DFT results

CeZr₇O₁₆ (space group P1); DFT-HSE06; theoretical band gap 3.86 eV
Cs2Cu2PaSe4 (space group C2/m); DFT-HSE06; theoretical smallest direct gap 1.69 eV
Ca9Sn5 (space group R-3); DFT-r2SCAN; avg. Bader charge (Ca) 1.33 e; avg. Bader charge (Sn) -2.39 e
Y₂Fe₂Si₂C (space group C2/m); DFT-r2SCAN; elastic stiffness C44 102 GPa; elastic stiffness C55 69.2 GPa; elastic stiffness C66 76.9 GPa; elastic stiffness C15 15.7 GPa; elastic stiffness C25 5.3 GPa; elastic stiffness C35 -24.8 GPa